Calculated properties

## aqueous [Ru(NH3)3(OH)(H2O)2]²⁺, octahedral, doublet
B3LYP-D4/C-PCM with 12 explicit outer waters results
average Ru–N distance for coordinated ammonia: 2.115 Å
average ruthenium–hydroxide bond distance: 1.976 Å
⟨r(Ru–OH2)⟩: 2.086 Å
total number of HBs donated to the outer solvating waters: 9
number of H-bonds accepted from outer-shell waters: 3

## Ru(NH3)3(OH)(H2O)2⁺ (aq), octahedral, singlet
B3LYP-D4/C-PCM with 12 explicit outer waters results
average Ru–N distance for coordinated ammonia: 2.137 Å
average ruthenium–hydroxide bond distance: 2.131 Å
⟨r(Ru–OH2)⟩: 2.206 Å
total number of HBs donated to the outer solvating waters: 8
number of H-bonds accepted from outer-shell waters: 4